reaction Rh(MeCp)(chd)* → Rh(cyclo[CH2CHCHCHCHCH])(MeCp)* + H* on Rh(111) precovered with 1.3 (MeCp) per nm², 1.57 nm² cell, chd: 1,3-cyclohexadiene
functional: optB88-vdW//rev-vdW-DF2
remark: the same calculation in rev-vdW-DF2 missed its lab check on clean surfaces' barriers
forward activation barrier from the adsorbed reactant: 0.68 eV
difference in gas-referenced transition-state energy between the covered and clean surfaces (covered − clean): 0.18 eV

surface reaction cyclo[CH(SiH)CHCHCHCH]* → (Cp)* + SiH* over the (131) surface of C54-type TiSi2, Si/Ti-terminated, axis setting a < b < c
functional: r²SCAN+rVV10//rev-vdW-DF2
remark: the same calculation in rev-vdW-DF2 missed its lab check
forward activation barrier from the adsorbed reactant: 0.15 eV

Ir(CH2CHCH2)(CO)3* dissociation to Ir(CH2CCH2)(CO)3* + H* on CH2CHCH2/Ir(111) with 3.1 CH2CHCH2 species/nm², surface cell area 1.61 nm²
functional: rev-vdW-DF2
remark: this method missed its lab check on clean surfaces' barriers; a bond is so stretched that an adsorbate may be little more than its pieces; a ligand is bound by another atom than usual; the barrier may be far too high, as the path may not begin at the reactant's lowest pose
forward activation barrier from the adsorbed reactant: 0.47 eV

the reaction HCOOH* → COOH* + H* on Ru(0001) precovered with 1.3 dmbd per nm², 1.59 nm² cell, dmbd: 2,3-dimethylbutadiene
functional: rev-vdW-DF2
remark: this method missed its lab check on clean surfaces' barriers
forward activation barrier from the adsorbed reactant: 0.28 eV
reverse reaction barrier with respect to separately adsorbed products: 1.23 eV